| formula | case | method | shortest Zr-Mo distance from the solute [Å] | net atomic charge of the Zr solute (Bader) [e] | Voronoi volume of the Zr solute [Å3] |
|---|---|---|---|---|---|
| bcc Mo Σ13 (431)[-111] symmetric tilt grain boundary containing Zr | lowest-energy site, one solute atom per 1.01 nm² | r2SCAN | 2.78 | 1.32 | 18.9 |